Computed values

According to MACE-MPA-0 (machine-learned potential), Mg<sub>6</sub>Pt<sub>2</sub>Ag in P-3m1 has an elastic constant C44 of 15.71 GPa, a Poisson's ratio (Hill average) of 0.369, a longitudinal speed of sound in a polycrystal of 3.832 km/s, a transverse speed of sound in a polycrystal of 1.744 km/s and an elastic Debye temperature of 223.6 K.
According to hybrid DFT (HSE06), W<sub>3</sub>Si<sub>4</sub> in I4/mmm has a volume of 13.7 Å³/atom.
At the hybrid DFT (HSE06) level, Ni<sub>5</sub>Pd in P4/mmm (ferromagnetic) (remark: doubtful: it includes the strain energy of another functional's geometry) shows a formation energy of -0.04 eV/atom.
At the DFT-PBEsol level, Hf<sub>2</sub>ZrCo<sub>3</sub> in P4/mmm shows a bulk modulus of 154 GPa.
According to DFT-PBEsol, Pt<sub>6</sub>CdAl in P4/mmm has a volume of 15.2 Å³/atom.
According to SOGGA, ScRhSnAl<sub>4</sub> in P4/mmm ((100) plane strained biaxially by +1%, remaining dimensions unchanged) has a density of states within about 0.2 eV of the Fermi level of 0.353 states/eV per atom, an energy relative to the unstrained cell of 2.704 meV/atom and a mean in-plane stress, positive in tension of 2.492 GPa.
According to DFT (r2SCAN), CoRhAl in P3m1 (remark: doubtful) has a lowest optical phonon at the zone centre (negative if imaginary) of 74.16 cm⁻¹.
At the DD-RSH-CAM level, ScZrTaO6 in P42nm (at 15 GPa) shows a calculated band gap of 6.08 eV.